First-principles data

Calculations on the gas-phase conversion of SiF(OH)3 to Si(OH)4 via protonolysis by H2O with release of HF with PW6B95-D3(BJ)//ωB97X-D3(BJ) yield a ΔH_rxn at 298 K of 39.5 kJ/mol. With r²SCAN-D4//ωB97X-D3(BJ), we obtain for the gas-phase ligand exchange Si(OCH3)4 + SiH3N(CH3)2 → Si(N(CH3)2)(OCH3)3 + SiH3OCH3 (remark: not checked against measurements) a ΔH_rxn at 298 K of 6.2 kJ/mol. Calculations on the gas-phase oxidative addition of HI to IrCl3 to form IrHCl3I with ωB97M-V//ωB97X-D3(BJ) (remark: this method missed its lab check on transition metals' reaction enthalpies; strong spin-orbit coupling is left out) yield a ΔH_rxn at 298 K of -61.1 kJ/mol, a ΔGr at 1 bar and 100 °C of -8.4 kJ/mol, a ΔGr at 1 bar and 200 °C of 5.9 kJ/mol, a ΔGr at 1 bar and 300 °C of 20.1 kJ/mol and a ΔGr at 1 bar and 400 °C of 34.1 kJ/mol. With ωB97M-V//ωB97X-D3(BJ), we obtain for the gas-phase conversion of Ti(CH3O)3I to Ti(CH3O)4 via protonolysis by CH3OH with release of HI (remark: this method missed its lab check on transition metals' reaction enthalpies) a ΔH_rxn at 298 K of 22.8 kJ/mol, a ΔGr at 1 bar and 100 °C of 26.6 kJ/mol, a ΔGr at 1 bar and 200 °C of 28.2 kJ/mol, a ΔGr at 1 bar and 300 °C of 29.8 kJ/mol and a ΔGr at 1 bar and 400 °C of 31.4 kJ/mol. Calculations on the gas-phase conversion of RuHF4 to RuH2F3 via protonolysis by H2 with release of HF with PW6B95-D3(BJ)//ωB97X-D3(BJ) (remark: the same calculation in ωB97M-V missed its lab check on transition metals' reaction enthalpies; a species has a lower, rearranged form; a species is a high-lying doublet, not what would really form) yield a ΔH_rxn at 298 K of 82.0 kJ/mol. Calculations on gas-phase protolytic ligand exchange between ReCl5 and HN(CH3)2 forming Re(N(CH3)2)Cl4 and HCl with ωB97M-V//ωB97X-D3(BJ) (remark: this method missed its lab check on transition metals' reaction enthalpies; strong spin-orbit coupling is left out) yield a ΔH_rxn at 298 K of -64.4 kJ/mol, a ΔGr at 1 bar and 100 °C of -59.9 kJ/mol, a ΔGr at 1 bar and 200 °C of -58.2 kJ/mol, a ΔGr at 1 bar and 300 °C of -56.7 kJ/mol and a ΔGr at 1 bar and 400 °C of -55.2 kJ/mol. Calculations on the gas-phase protolysis Ga(C2H5)I2 + HI → GaI3 + C2H6 with PBE0-D3(BJ)//ωB97X-D3(BJ) yield a ΔH_rxn at 298 K of -123.5 kJ/mol. With PW6B95-D3(BJ)//ωB97X-D3(BJ), we obtain for the gas-phase abstraction Rh(Me-amd)(CO)2 + Br → Rh(CH3NC(CH3)NCH2)(CO)2 + HBr (Me-amd: N,N'-dimethylacetamidinate) (remark: the same calculation in ωB97M-V missed its lab check on transition metals' reaction enthalpies) a ΔH_rxn at 298 K of -12.3 kJ/mol. With PW6B95-D3(BJ)//ωB97X-D3(BJ), we obtain for the gas-phase ligand exchange HfI4 + TiCl4 → HfClI3 + TiCl3I (remark: not checked against measurements) a ΔH_rxn at 298 K of -5.0 kJ/mol. Calculations on the gas-phase reaction Mo(CO)5 + SiH(OSiH3)3 → MoH(Si(OSiH3)3)(CO)5 (second reactant: a molecular model of a hydride; surface modeled: silica) with PBE0-D3(BJ)//ωB97X-D3(BJ) (remark: not checked against measurements; the bond is only partly broken in the product) yield a ΔH_rxn at 298 K of -78.2 kJ/mol. With ωB97M-V//ωB97X-D3(BJ), we obtain for the gas-phase protolysis Pt(CH3)2(cod) + (CH3)2NNH2 → Pt(CH3N(CH3)NH)(CH3)(cod) + CH4 (cod: 1,5-cyclooctadiene) (remark: this method missed its lab check on transition metals' reaction enthalpies) a ΔH_rxn at 298 K of -38.9 kJ/mol, a ΔGr at 1 bar and 100 °C of -21.6 kJ/mol, a ΔGr at 1 bar and 200 °C of -16.2 kJ/mol, a ΔGr at 1 bar and 300 °C of -10.7 kJ/mol and a ΔGr at 1 bar and 400 °C of -5.0 kJ/mol. With r²SCAN-D4//ωB97X-D3(BJ), we obtain for the abstraction (PhEt)Ru(C4H6) + Br → Ru(cyclo[C(CH2CH2)CHCHCHCHCH])(CH2CHCHCH2) + HBr in the gas phase (PhEt: ethylbenzene) (remark: the same calculation in ωB97M-V missed its lab check on transition metals' reaction enthalpies) a ΔH_rxn at 298 K of 37.0 kJ/mol. With ωB97M-V//ωB97X-D3(BJ), we obtain for the gas-phase conversion of Mo(NH2)Cl3 to Mo(NH2)2Cl2 via protonolysis by NH3 with release of HCl (remark: this method missed its lab check on transition metals' reaction enthalpies) a ΔH_rxn at 298 K of 52.6 kJ/mol, a ΔGr at 1 bar and 100 °C of 55.2 kJ/mol, a ΔGr at 1 bar and 200 °C of 55.3 kJ/mol, a ΔGr at 1 bar and 300 °C of 55.1 kJ/mol and a ΔGr at 1 bar and 400 °C of 54.8 kJ/mol. With r²SCAN-D4//ωB97X-D3(BJ), we obtain for the gas-phase protolysis Ru(acac)3 + HCl → Ru(acac)2Cl + Hacac (Hacac: acetylacetone (enol), acac: acetylacetonate) (remark: the same calculation in ωB97M-V missed its lab check on transition metals' reaction enthalpies) a ΔH_rxn at 298 K of 87.5 kJ/mol. Calculations on the gas-phase oxidative addition Ru(Me-amd)2(CO) + HI → RuH(Me-amd)2I(CO) (Me-amd: N,N'-dimethylacetamidinate) with PW6B95-D3(BJ)//ωB97X-D3(BJ) (remark: the same calculation in ωB97M-V missed its lab check on transition metals' reaction enthalpies; the path may end in a higher isomer of the product) yield a ΔH_rxn at 298 K of -82.4 kJ/mol. With PBE0-D3(BJ)//ωB97X-D3(BJ), we obtain for gas-phase protolytic ligand exchange between ReF6 and (CH3)3CNH2 forming Re((CH3)3CNH)F5 and HF (remark: the same calculation in ωB97M-V missed its lab check on transition metals' reaction enthalpies; strong spin-orbit coupling is left out) a ΔH_rxn at 298 K of -60.2 kJ/mol. Calculations on the gas-phase ligand exchange WHF5 + AlH3 → WH2F4 + AlH2F with CCSD(T)//ωB97X-D3(BJ) (remark: not checked against measurements) yield a ΔH_rxn at 298 K of -107.1 kJ/mol. Calculations on the gas-phase insertion InF3 + SiHCl → In(SiHClF)F2 with PW6B95-D3(BJ)//ωB97X-D3(BJ) yield a ΔH_rxn at 298 K of -328.3 kJ/mol. With r²SCAN-D4//ωB97X-D3(BJ), we obtain for the gas-phase protolysis TiHCpCl2 + H2 → TiH2CpCl + HCl (remark: the same calculation in ωB97M-V missed its lab check on transition metals' reaction enthalpies) a ΔH_rxn at 298 K of 194.0 kJ/mol. Calculations on the ligand-exchange pathway from Al(C2H5)Cl2 + Zn(C2H5)2 to Al(C2H5)2Cl + Zn(C2H5)Cl in the gas phase with r²SCAN-D4//ωB97X-D3(BJ) (remark: not checked against measurements) yield a ΔH_rxn at 298 K of -2.8 kJ/mol. With r²SCAN-D4//ωB97X-D3(BJ), we obtain for the gas-phase conversion of WCl5 to WBrCl4 via protonolysis by HBr with release of HCl (remark: the same calculation in ωB97M-V missed its lab check on transition metals' reaction enthalpies; strong spin-orbit coupling is left out) a ΔH_rxn at 298 K of -3.3 kJ/mol. With PBE0-D3(BJ)//ωB97X-D3(BJ), we obtain for the gas-phase silylation Ru(CH2CHCH2)2(cod) + Si2H6 → Ru(CH2CHCH2)(SiH3)(cod) + SiH3CH2CHCH2 (cod: 1,5-cyclooctadiene) (remark: not checked against measurements) a ΔH_rxn at 298 K of 19.6 kJ/mol. Calculations on the gas-phase abstraction Ir(acac)(cod) + CH3 → Ir(cyclo[CH2CH2CHCHCH2CHCHCH])(acac) + CH4 (acac: acetylacetonate, cod: 1,5-cyclooctadiene) with r²SCAN-D4//ωB97X-D3(BJ) (remark: the same calculation in ωB97M-V missed its lab check on transition metals' reaction enthalpies) yield a ΔH_rxn at 298 K of -60.6 kJ/mol. With PW6B95-D3(BJ)//ωB97X-D3(BJ), we obtain for the gas-phase conversion of B(CH3)2(OCH3) to B(CH3)(OCH3)2 via protonolysis by CH3OH with release of CH4 a ΔH_rxn at 298 K of -139.3 kJ/mol. Calculations on the vapor-phase conversion of Si(CH3)4 and SiH3N(CH3)2 into Si(CH3)3(N(CH3)2) and SiH3CH3 via exchange of ligands with CCSD(T)//ωB97X-D3(BJ) (remark: not checked against measurements) yield a ΔH_rxn at 298 K of -7.3 kJ/mol. Calculations on the gas-phase conversion of VCl4 to VCl3I via protonolysis by HI with release of HCl with ωB97M-V//ωB97X-D3(BJ) (remark: this method missed its lab check on transition metals' reaction enthalpies) yield a ΔH_rxn at 298 K of 6.0 kJ/mol, a ΔGr at 1 bar and 100 °C of 2.9 kJ/mol, a ΔGr at 1 bar and 200 °C of 2.3 kJ/mol, a ΔGr at 1 bar and 300 °C of 1.8 kJ/mol and a ΔGr at 1 bar and 400 °C of 1.3 kJ/mol. Calculations on the gas-phase conversion of RuCl3I to RuCl2I2 via protonolysis by HI with release of HCl with CCSD(T)//ωB97X-D3(BJ) (remark: the same calculation in ωB97M-V missed its lab check on transition metals' reaction enthalpies; a ground state's spin is unsure) yield a ΔH_rxn at 298 K of -48.0 kJ/mol. With ωB97M-V//ωB97X-D3(BJ), we obtain for the ligand-exchange pathway from TiH3Cl + BH3 to TiH4 + BH2Cl in the gas phase (remark: not checked against measurements) a ΔH_rxn at 298 K of 110.7 kJ/mol, a ΔGr at 1 bar and 100 °C of 111.2 kJ/mol, a ΔGr at 1 bar and 200 °C of 111.4 kJ/mol, a ΔGr at 1 bar and 300 °C of 111.6 kJ/mol and a ΔGr at 1 bar and 400 °C of 111.8 kJ/mol. With PW6B95-D3(BJ)//ωB97X-D3(BJ), we obtain for the gas-phase conversion of Al(CH3)F2 to AlF3 via protonolysis by HF with release of CH4 a ΔH_rxn at 298 K of -160.9 kJ/mol. With CCSD(T)//ωB97X-D3(BJ), we obtain for the gas-phase oxidative addition of H2O to MoBr4 to form MoH(OH)Br4 (remark: the same calculation in ωB97M-V missed its lab check on transition metals' reaction enthalpies; a species has a lower, rearranged form; the path may end in a higher isomer of the product) a ΔH_rxn at 298 K of 101.0 kJ/mol. Calculations on the gas-phase reaction CH3CH2NCH2 → C2H5 + CH2N with RPBE//PBE0-D3(BJ) yield an enthalpy of reaction at 298 K of 264.7 kJ/mol. Calculations on the ligand-exchange pathway from Nb(CH3)3Cl2 + BH3 to NbH(CH3)2Cl2 + BH2CH3 in the gas phase with ωB97M-V//ωB97X-D3(BJ) (remark: not checked against measurements) yield a ΔH_rxn at 298 K of -25.3 kJ/mol, a ΔGr at 1 bar and 100 °C of -36.4 kJ/mol, a ΔGr at 1 bar and 200 °C of -39.7 kJ/mol, a ΔGr at 1 bar and 300 °C of -43.0 kJ/mol and a ΔGr at 1 bar and 400 °C of -46.3 kJ/mol.